Calculated properties

Compound & Symmetry & System & Functional & Calculated largest spacing between adjacent energy levels near the Fermi level [eV] & Calculated energy separation between the highest filled and lowest empty states [eV] & measured \\
\hline
Zn3Mg2Te5 & #119 & neutral zinc vacancy (site 1 of 2), 30-atom cell & HLE16 & 2.380 & 0.000 & - \\
Bi2Sb4Te9 & P3m1 & - & r2SCAN+D3(BJ) & 0.432 & 0.432 & - \\
SnGeSi6 & #25 & indium dopant on a germanium site, 1 in 4 & HSE & 0.340 & 0.000 & - \\
In2Ge2O7 & Fd-3m & - & ωB97X & 8.163 & 8.163 & In2Ge2O7 (C2/m): band gap 4.43 eV \\